When Y3Ni2Au [P4/mmm] is calculated with DFT (r2SCAN), the DOS within ~0.2 eV of EF is 0.695 states/eV per atom.

When GaAl2BSb4 [P3m1] is calculated with PET-MAD-S 1.6 (machine-learned potential) (remark: without LO-TO splitting), the highest optical phonon frequency at Γ is 535 1/cm.

We ran r²SCAN+SOC on CsB3S5 [P1] and found that its effective mass of electrons is 1.11 m_0.

When NiPtBi2 [P-3m1] is calculated with SevenNet-0 (machine-learned potential), the heat of formation is -0.2 eV per atom.

When ordered MgNi2As0.5P1.5 [Amm2] ([100], [001] shear strain component = +1.8%) is calculated with DFT-PBEsol, the softest optical mode frequency at q = 0 (negative if unstable) is 72.01 1/cm.

When BaInGeH [P3m1] is calculated with hybrid DFT (HSE06), the softest optical mode frequency at q = 0 (negative if unstable) is 88.28 1/cm.

We ran DFT-PBEsol on PbNb2O6 [C2/m] (-3% biaxial strain in the (001) plane) and found that its softest optical mode frequency at q = 0 (negative if unstable) is 59.06 1/cm.

When BaMgAu2Al2 [P-3m1] is calculated with DFT-PBEsol (remark: without LO-TO splitting), the highest optical phonon frequency at Γ is 298 1/cm.

We ran r²SCAN+D3(BJ) on La3CSb [Pm-3m] (remark: doubtful: it includes the strain energy of another functional's geometry) and found that its heat of formation is -0.8 eV per atom.

When ZnGaNO [Pmc21] is calculated with revPBE0, the calculated bandgap is 3.4 eV.

When CsMgZn3Bi3 [Pmm2] is calculated with DFT-PBEsol, the heat of formation is -0.1 eV per atom.

When HfZrS3Te [P3m1] is calculated with HSE06+D3(BJ), the compression modulus is 41 GPa.